DFT results

Within PBEsol, a (11-20)-oriented surface of hexagonal CsLuS2 (P63/mmc) (7.9 Å thin film) is found to have an electron affinity of 1.72 eV.